DFT results

| crystal | symmetry | functional | mean distance d_avg of the 3 nearest atoms from the Mg site [Å] |
|---|---|---|---|
| MgPbSn2S3Se | Pm, no. 6 | DFT-PBEsol | 2.610 |